{"compound": "4H-carborundum", "space_group": "P63mc", "system": "substitutional Mn on the C site, 4H structure, Mn relaxed from the quasi-cubic C site to an interstitial-like position next to the vacancy, defect charge +2, 3 unpaired spins, no electron-phonon scattering, defect density 1e20 cm^-3, orientationally averaged", "method": "PBEsol (partly with r2SCAN force constants) + T-matrix and Boltzmann transport", "remark": "the same calculation in r2SCAN missed its lab check on dopants that give free carriers; the defect's scattering is probably a little low; leaves out scattering by the defect's spin or reorientation; from a small supercell, whose images affect the defect strongly", "κ_lat at 300 K with the defect modeled as a pure force-constant perturbation [W m⁻¹ K⁻¹]": 143}